Computed values

| crystal | system | functional | nearest Au neighbor distance of the K solute [angstrom] | Bader charge of the potassium solute [e] | Voronoi cell volume of the K solute [Å³] |
|---|---|---|---|---|---|
| K solute atom at the [001] symmetric tilt Σ5 (310) grain boundary in face-centred cubic Au | optimal segregation site, A = 0.54 nm² per solute atom | r2SCAN meta-GGA | 3.07 | 0.74 | 23.6 |